Cu2GaBSi2 in P-6m2 by LDA -> density of states N(E) averaged over approximately E_F ± 0.2 eV 0.269 states/eV per atom
Ru4AsP in P4mm by LAK -> density of states N(E) averaged over approximately E_F ± 0.2 eV 0.928 states/eV per atom
Ru2Pt in C2/c by r²SCAN -> density of states N(E) averaged over approximately E_F ± 0.2 eV 1.007 states/eV per atom
TaNbP2 in Pmm2, (010) biaxial strain, ε = -1% by GGA-PBEsol -> density of states N(E) averaged over approximately E_F ± 0.2 eV 0.108 states/eV per atom, E(ε) − E(0) 3.410 meV/atom, average in-plane stress (σ_xx + σ_yy)/2 (tensile > 0) -3.393 GPa